crystal; functional; remark; result
one NH3 molecule on free-standing graphene with a six-atom hole (one ring); rev-vdW-DF2 on r²SCAN+rVV10 geometries; "r2SCAN+rVV10 missed its lab check on the few such cases measured; one such state, which may not be the lowest"; energy relative to the free gas (dissociated and chemisorbed) -8.45 eV
the reaction CNH* → CN* + H* on Si-terminated Mo3Si(110); r²SCAN+rVV10//rev-vdW-DF2; the same calculation in rev-vdW-DF2 missed its lab check; reaction barrier measured from the adsorbed reactant 0.86 eV